* Mo4S2Se3Te3 in P1, point defect As(Te) (site 3 of 3), 1 in 6: r²SCAN+D3(BJ) calculated largest energy gap near the Fermi level 0.635 eV, calculated energy gap between occupied and unoccupied states 0.000 eV
* ZrTi6Ge4(0001) surface in R-3m, 21.1 Å film: DFT-HSE06 (remark: doubtful: it includes the strain energy of another functional's geometry) specific surface energy 1.9 J m-2